Simulation summary

USbS in P4/nmm; DFT-r2SCAN; states at the Fermi level 0.50 per eV per atom
Ti4PdZn3 in Pmma; DFT-r2SCAN; mean Bader basin volume (Ti) 12.0 Å³; mean Bader basin volume (Pd) 22.2 Å³; mean Bader basin volume (Zn) 17.8 Å³
Hg2GeS4 in I-4; r2SCAN + SOC; valence spin splitting 2 meV; conduction spin splitting 0.00 meV; conduction spin splitting coefficient α 0.05 eV Å
BaAgGaGe2 in I-4m2; DFT-r2SCAN; colour CIELAB (L*) 78; colour CIELAB (a*) -2; colour CIELAB (b*) 2; colour CIELAB (C*) 3